## amorphous InGaZnO4 (cooled at 3 K/ps), O atom (bonded to 1 In, 2 Ga and 1 Zn; to 1 In, 1 Ga and 1 Zn without the defect; 3.26 Å from the defect) at interstitial H (charge -1; as a hydroxyl; nearest metals Ga at 2.4 Å, In at 2.7 Å, Ga at 2.7 Å, In at 2.9 Å and Ga at 3.2 Å)
DFT (r2SCAN) results
remark: such values missed their lab check; a learned potential made the glass; it may ionize in a larger cell; metals trap two of the electrons, and in HSE06 such forms are almost never as stable as charge +1
NQCC C_Q for ¹⁷O: -3.66 MHz
asymmetry η$_{Q}$ of the quadrupole coupling tensor: 0.68